Simulation summary

Within GGA-PBEsol, the band of the Mo-F stretch of F bonded to Mo (mixed with the bend of OH bonded to two Al; the higher in wavenumber of 2 such; one mode per cell) at the reacting site after the step O-H* + MoF6 → O-MoF5* + HF on hydroxylated α-Al2O3(0001) slab bearing 15.3 bridging OH per square nanometer of surface (1.4 nm² cell) (remark: such values missed their lab check in r2SCAN+rVV10; the product may have lower forms) is found to have a harmonic wavenumber of 662 cm-1.